DFT (LDA) predicts that magnesium rhodium tin germanide (Mg4Rh2SnGe) (P-6m2) has a density of states within about 0.2 eV of the Fermi level of 0.357 states/eV per atom.
rMS-RPBEl predicts that NbIn intermetallic (P2_1/m) has a density of states within about 0.2 eV of the Fermi level of 0.415 states/eV per atom and a mean Fermi velocity of 3.925 10⁵ m/s.
DFT-PBEsol predicts that ZrFeRhGa intermetallic (F-43m) (+0.75% (001) biaxial strain) has a density of states within about 0.2 eV of the Fermi level of 0.166 states/eV per atom, a mean Fermi velocity of 2.811 10⁵ m/s, an energy relative to the unstrained cell of 1.630 meV/atom and a mean in-plane stress, positive in tension of 2.422 GPa.
DFT (LDA) gives Mo2Ru3Al2Rh intermetallic (Amm2) a density of states within about 0.2 eV of the Fermi level of 0.537 states/eV per atom.
DFT (LDA) gives Hg2Ge2Sb3As (C2) a density of states within about 0.2 eV of the Fermi level of 0.054 states/eV per atom.
DFT-r2SCAN predicts that YHfZn4 (P4/mmm) (on the lattice of YHfCu4) has a density of states within about 0.2 eV of the Fermi level of 0.745 states/eV per atom, a Drude plasma energy (mean over directions) of 4.141 eV, a Drude plasma energy (in the basal plane) of 3.667 eV, a Drude plasma energy (along c) of 4.953 eV, a resistivity times mean free path, ρλ (mean over directions) of 12.08 10⁻¹⁶ Ω m² and a resistivity times mean free path, ρλ (in the basal plane) of 14.51 10⁻¹⁶ Ω m².
DFT-PBEsol predicts that D019 WCo3 (P6_3/mmc) (uniaxially strained by -2% along [0001]) has a density of states within about 0.2 eV of the Fermi level of 0.813 states/eV per atom, a spin polarisation near the Fermi level of -2.65 %, a largest spin moment on one atom of 0.237 μB, an energy relative to the unstrained cell of 7.307 meV/atom and a uniaxial stress, positive in tension of -10.17 GPa.
HISS gives TaNi6Sn intermetallic (P4/mmm) (same cell size and shape as TaPt6Sn) a density of states within about 0.2 eV of the Fermi level of 0.510 states/eV per atom.
DFT-r2SCAN predicts that Cd3Pd intermetallic (I4/mmm) has a density of states within about 0.2 eV of the Fermi level of 0.295 states/eV per atom, a mean Fermi velocity of 10.69 10⁵ m/s, a Drude plasma energy (mean over directions) of 7.598 eV, a Drude plasma energy (in the basal plane) of 8.079 eV, a Drude plasma energy (along c) of 6.531 eV and a resistivity times mean free path, ρλ (mean over directions) of 10.34 10⁻¹⁶ Ω m².
AM05 gives ZrPdAg (I4mm) a density of states within about 0.2 eV of the Fermi level of 0.480 states/eV per atom and a mean Fermi velocity of 4.407 10⁵ m/s.
DFT-HSE06 predicts that titanium nickel silicide (TiNi2Si) (P6_3/mmc) has a density of states within about 0.2 eV of the Fermi level of 0.495 states/eV per atom.
r2SCAN+SOC gives Nb3MoCN2 (Imm2) a density of states within about 0.2 eV of the Fermi level of 0.362 states/eV per atom.